| compound | space group | system | functional | remark | result |
|---|---|---|---|---|---|
| Co₂PtCu₄ | R3m, #160 | -1.2% isotropic strain within the (0001) plane | MACE-MPA-0 (machine-learned potential) | - | energy relative to the unstrained cell 4.017 meV/atom; mean in-plane stress, positive in tension -4.427 GPa |
| Ti₂TaMo₃ | Cmmm, #65 | +2% isotropic strain within the (001) plane | EAM (force field) | - | energy relative to the unstrained cell 13.39 meV/atom; mean in-plane stress, positive in tension 6.222 GPa |
| BaZrGe2 | Pmn21 | -1% uniaxial strain along [010] | MACE-MPA-0 (machine-learned potential) | - | energy relative to the unstrained cell 0.524 meV/atom; uniaxial stress, positive in tension -0.689 GPa |
| monoclinic In₂Ge₂O₇ | - | uniaxial strain ε = +2.4% along [001] | MACE-MPA-0+D3(BJ) (machine-learned potential) | - | energy relative to the unstrained cell 3.063 meV/atom; uniaxial stress, positive in tension 3.150 GPa |
| Ni₂PClBr₂ | - | atomically thin sheet, in-plane uniaxial ε = +3%, ⊥ shortest lattice translation, other dimensions kept constant | PBEsol | doubtful | energy relative to the unstrained cell 3.723 meV/atom |
| Y₂TaNbO₈ | C2, #5 | -2.25% biaxial strain in (100), no Poisson relaxation | MACE-MPA-0 (machine-learned potential) | - | energy relative to the unstrained cell 14.14 meV/atom; mean in-plane stress, positive in tension -8.407 GPa |
| MnFe₂Pd₄Ni₅ | P4mm, #99 | -3.6% biaxial strain in (110), no Poisson relaxation | PET-OMat-S (machine-learned potential) | - | energy relative to the unstrained cell 36.39 meV/atom; mean in-plane stress, positive in tension -14.87 GPa |
| LuNi2B2C | I4/mmm | +3% biaxial strain in the (001) plane, other dimensions held | CHGNet 0.3.0 (machine-learned potential) | - | energy relative to the unstrained cell 17.24 meV/atom; mean in-plane stress, positive in tension 8.743 GPa |